DFT results

We ran r2SCAN on the (201) surface of Sc2Mo3O12 [P-421m] and found that its ionization potential (IP) is 8.01 eV.
We ran r2SCAN+rVV10 on the Ag₂PbMgS₄(103) surface [#82] (remark: perhaps lowered by a distortion) and found that its E_surf is 0.52 J/m².
We ran r2SCAN on ordered ZnSe₀.₈S₀.₂ [#160] and found that its net spin moment is 0.00 μB/atom.
We ran r2SCAN on the CuAgAu₂(101) surface [#123] and found that its E_surf is 1.12 J/m².
When NaLi₂Sr₈Cu₂Si₄Cl₅ [#166] is calculated with HSE06, the computed band-gap energy is 0.34 eV.
We ran r2SCAN on the Pt₁₇Ge₉(001) surface [#8] and found that its E_surf is 1.18 J/m².
We ran HSE06 on ScAl₃SiC₄ [#156] and found that its computed minimum direct band gap is 2.73 eV.
When Pd4Al3Ge [R3] is calculated with r2SCAN, the bulk modulus is 161 GPa.
When BSCl [#62] is calculated with HSE06, the computed minimum direct band gap is 3.92 eV.
We ran r2SCAN on LiPrCo₂₆Ni₁₄Al₄B₁₂ [#160] and found that its volume is 9.9 A^3/atom.
We ran PBEsol on the La₃Mg₃Ni₂Zn(0001) surface [#189] (without spin polarization) and found that its E_surf is 1.00 J/m².
When K2ZnZrSe3S [Pm] is calculated with r2SCAN, the theoretical density is 4.05 g/cm³, the energy relative to the most stable decomposition products is 29 meV atom⁻¹ and the atomization energy per atom is 3.84 eV per atom.